α-cristobalite SiO2(101) with 4.9 single silanols per nm², loss peak (mostly the O-H stretch of weakly hydrogen-bonded OH bonded to Si; the lower in wavenumber of 2 such) in the infrared difference spectrum (after less before, reacting groups only, field normal to the surface, 20 cm-1 line width) of the step O-H* + SiMe3(OEt) → O-SiMe2(OEt)* + CH4, 1.6 nm² cell; r2SCAN+rVV10 (remark: not checked against measurements; the product may have lower forms); IR int. loss (normalized per cell, height-matched single line) 36 km/mol